[rev-vdW-DF2] Sn3GeO4 [No. 12]: calculated smallest direct gap = 1.953 eV
[DFT-PBEsol] ZrNbN2 [P-6m2]: density of states within about 0.2 eV of the Fermi level = 0.476 states/eV per atom, mean Fermi velocity = 5.468 10⁵ m/s